First-principles data

compound	case	theory	remark	result
bare C54-TiSi2(001)	surface Ti atom (bonded to 4 Si, and to 2 O and Ru of the adsorbate; level with the adsorbate-free surface's top heavy atom) beside reacted RuO4 (split into O3Ru (on Si and Ti) and O (on Si and Ti)), coverage 0.64 per nm²	r2SCAN on r2SCAN+rVV10 geometries	the thin slab distorts; the surface is metastable, as it has a lower form; other products may be lower	ground-state QTAIM charge of Ti 1.51 e; Bader charge on core-ionised Ti, counting the hole's positive charge 1.10 e
anatase (titania)	vanadium on the Ti site, charge +1, atom: Ti with 6 O at 1.91 to 2.09 Å, 3.0 Å from the defect	r2SCAN	-	Ti Bader charge q (ground state) 2.33 e; shift in the QTAIM atomic charge of Ti from its value in the defect-free crystal 0.00 e